First-principles data

Q: What does vdW-DF3-opt1 give for CaInI$_{3}$ (space group P2$_{1}$/m, no. 11)?
A: The harmonic mean of the directional hole effective masses is 0.602 m_0 and the ΔE relative to R3m is -75.89 meV per atom.

Task: estimate the r2SCAN result for Mg$_{6}$S$_{5}$Se (space group R3m, no. 160).
Answer: E$_{form}$ -1.62 eV/atom